Cs2Pt (space group P63/mmc) (no spin) was studied in r²SCAN, where its volume per atom equals 38.0 A^3/atom. Within r²SCAN, Y4GeN3 (space group P63/mmc) is found to have a shear elastic modulus of 91.1 GPa and a modulus of elasticity in tension of 223 GPa. La4NiMn3O12 (space group R-3) was studied in r2SCANh, where its formation enthalpy equals -2.95 eV atom⁻¹. tetragonal AgMoSi2 (space group P4/nmm) (no spin) was studied in r²SCAN, where its density ρ equals 7.40 g/cm3, its cohesive energy (E_coh) equals 4.68 eV atom⁻¹ and its DOS(EF) equals 0.286 per eV per atom. triclinic MoCoNi2O6 (space group P-1) was studied in r2SCAN+U, where its largest local moment equals 2.59 μ_B, its saturation magnetisation μ_0M_s equals 0.00 T and its energy advantage of parallel spin alignment over the best alternative arrangement equals -71 meV per magnetic atom. an orthorhombic Mn3ZnO4(021) slab (space group Pmm2) was studied in r2SCAN+U (remark: may be polar), where its surface energy γ equals 1.38 J m⁻². Within r2SCAN+U, monoclinic Cu5O4 (space group C2/m) is found to have a bulk modulus B0 of 134 GPa. Within HSE, Al2VO4 (space group Imma) is found to have a volume per atom of 9.5 A^3/atom. Within r2SCAN+rVV10, orthorhombic LaAsSe (space group Pnma) is found to have a shear elastic modulus of 44 GPa and a modulus of elasticity in tension of 109 GPa. monoclinic Mn20Li7O40 (space group Cm) was studied in r2SCAN+U (remark: the magnetic order is undecided), where its net spin moment equals 1.00 Bohr magnetons per atom. Within r2SCAN+rVV10, rhombohedral ArSe2 (space group R-3) is found to have a net spin moment of 0.00 Bohr magnetons per atom. Within r²SCAN, monoclinic CuYBaO3 (space group P21/c) is found to have a volume per atom of 17.9 A^3/atom. a trigonal TaTiB2N(10-13) slab (space group P3m1) was studied in GGA-PBEsol, where its surface energy γ equals 3.40 J m⁻². Within r2SCAN+rVV10, monoclinic Ir2CoS5 (space group C2/c) is found to have a density ρ of 7.95 g/cm3, a ΔE vs. competing phases of 106 meV per atom, a cohesive energy (E_coh) of 4.88 eV atom⁻¹ and a DOS(EF) of 0.17 per eV per atom. monoclinic GeSiN2S (space group Cc) was studied in r2SCAN+rVV10, where its formation enthalpy equals -0.68 eV atom⁻¹. Within r2SCAN+rVV10, cubic OsNa2F7 (space group Fd-3m) is found to have a formation enthalpy of -2.46 eV atom⁻¹.